Calculated properties

Within HSE06, Cl on C's site in C in Fd-3m (charge +1) (remark: from a small supercell, whose images affect the defect strongly) is found to have a smallest eigenvalue of the on-site force-constant matrix of Cl of 36.3 eV/Å², a Cl self-force constant in the principal direction of intermediate stiffness of 38.5 eV/Å² and an on-site force constant of Cl along the stiffest direction of 38.5 eV/Å².